Computed values

| Crystal | Space group | Case | Theory | Remark | Result |
|---|---|---|---|---|---|
| Sr2CaZr2O7 | I4mm | - | PBE | - | E_f -3.2 eV per atom |
| GeSi2 | C2/m | +1.5% (001) biaxial strain | PBEsol | - | lattice parameter a 13.12 Å; b 3.967 Å; c 5.468 Å; D_calc 3.329 g cm⁻³; mean distance to the closest neighbouring atom 2.383 Å; minimum distance from Ge to its nearest neighbors 2.417 Å |
| BaO6PbZr2 | Pmm2 | +0.5% strain applied along the [010] axis | r²SCAN | - | calculated lowest direct bandgap 4.124 eV |
| Hf2N2S | P63/mmc | - | HSE06@PBE | - | calculated lowest direct bandgap 2.965 eV |
| Pt3Si8Ta5 | Pm | +1.5% (001) biaxial strain | WC | - | density of electronic states g(E) within roughly 0.4 eV on either side of the Fermi level 0.423 states/eV per atom |
| Al5As6Ga | Cm | +2% strain applied along the [100] axis | PBE | - | E_strained − E_unstrained 2.857 meV/atom; uniaxial stress (+ tensile, − compressive) 1.955 GPa |
| ordered KCl0.75Br0.25 | Pmmm | - | PET-MAD-S 1.6 (machine-learned potential) | - | volume per atom 28 Å3/atom |
| Sb2Se2Te | R-3m | +3% (0001) biaxial strain | GW (G0W0@PBE) | - | calculated lowest direct bandgap 0.252 eV |
| AsGa3N2 | P3m1 | +0.5% (0001) biaxial strain | r²SCAN | - | lattice strain Δd/d0 of the (0001) planes -0.235 % |
| CGeO4 | C2 | - | SevenNet-l3i5 (machine-learned potential) | - | E_f -1.3 eV per atom |
| AgInO | Cmme | - | PBE | doubtful: it includes the strain energy of another functional's geometry | E_f -0.3 eV per atom |
| AlGa2Sb3 | P3m1 | - | PBE+D4 | - | volume per atom 29 Å3/atom |